Si, complex of a substitutional carbon atom and interstitial cobalt (C_Si–Co_i), charge 0, spin 1/2, about C2v symmetry, nucleus: Si with 4 Si at 2.33 to 2.40 Å and 1 Co at 2.34 Å, 2.34 Å from the atom with the most spin, mean of 2 alike / DFT-HSE06 / Voronoi atomic spin population ρ 0.016 electrons / spin-up minus spin-down s occupation in the atom's PAW sphere 0.001 electrons / p-projected spin magnetization within the atom's PAW sphere 0.013 electrons / integrated d spin density inside the atomic PAW sphere -0.003 electrons
the first transition state in the aqueous cleavage of the Si-C bond of Si(OH)3-CH2NH2 (a cluster model of a low-k film, as made or after a plasma) by OH⁻, 3 further explicit waters, etchant at 1 mol/L, associative path; at this point: Si-O forms / B3LYP-D4/C-PCM / silicon–carbon separation along the bond to the leaving group 1.913 Å / modulus of the imaginary frequency ωi 202 cm^-1 / Si···O distance for the bond being formed 2.254 Å / angle between the incoming and leaving groups at the reaction center 83 degrees
dissociation of adsorbed CH3OH into adsorbed CH3O and H on CH2CHCH2-precovered Rh(111) (3.0 CH2CHCH2 per nm²), 1.01 nm² cell / RPBE//rev-vdW-DF2 (remark: the reactant is unbound in this method, so this means little) / barrier height from the adsorbed reactant to the transition state 0.98 eV
amorphous InGaO_x (In/Ga = 1/2), Ga atom (bonded to 4 O; 2.77 Å from the defect) at interstitial H (charge -1; as H on metal; nearest metals Ga at 1.5 Å, Ga at 2.1 Å, In at 2.8 Å, Ga at 2.8 Å and In at 2.9 Å) / HSE06 on r2SCAN geometries (remark: such values missed their lab check; a learned potential made the glass; usually not the lowest form at this charge) / C_Q(⁷¹Ga) -21.3 MHz
single Ca adatom on a free-standing pristine InSe monolayer, at its deepest site / r2SCAN+rVV10 / magnitude of z relative to the sheet midplane 1.57 Å / QB(Ca) 1.43 e / μ_Ca (Hirshfeld) 0.00 μB / spin moment of the whole cell (N↑ − N↓) 0 μB / shortest Ca-Se distance 2.81 Å / shortest Ca-In distance 3.02 Å
amorphous hydrogenated silicon carbonitride (a-SiCN:H) containing 39 at.% hydrogen (Si36N22C28H54 model), reaction Si-N + HF → Si-F + H-N of one molecule with one Si-N bond, at one 1.73 Å bond picked as typical, with the attacked Si bonded to 1 H and 3 N, and the leaving N to 3 Si at angles of 100° and 131° to the bond, with the molecule beside it, before it reacts / r2SCAN+rVV10 (remark: the glass is a bond-switching model) / r(Si_attacked–N_leaving) 1.72 Å / r(Si_attacked–F_molecule) 3.38 Å / separation of the migrating hydrogen from the molecule-derived fluorine 0.99 Å / N(leaving)–H(transferred) distance 3.02 Å
Cu2O(100) with a bridging OH density of 5.6 nm⁻², as a model of the native oxide on Cu, reaction O-H* + Mo(C6H6)2 → O-Mo(C6H6)(C6H6·H)*, 1.43 nm² cell / rev-vdW-DF2//r2SCAN+rVV10 (remark: not checked against measurements; a structure isn't fully relaxed) / E(adsorbed products) − E(separated reactants) 0.09 eV
cleavage of the Ga–N bond by NH3 in water for the Ga(OH)2(H2O)-NHGa(OH)2(H2O) cluster model of GaN, 3 further explicit waters, etchant at 1 mol/L, a path on which the metal first binds the new group / LC-ωPBE-D3(BJ)/SMD//B3LYP-D4 (remark: this method missed its lab check; the metal has fewer neighbors than in many solids, so may react far more easily than its film; the metal may hold too few waters; ωB97M-V's barriers on metals are below measured ones; forms with a further bridge, which can be much lower, were left out) / Gibbs free energy of activation ΔG‡ at 25 °C for the greatest climb from the reactants or any previously reached minimum 64.4 kJ mol⁻¹ / log10(k_Eyring/s⁻¹) per bond at 25 °C with 1 mol/L etchant 1.5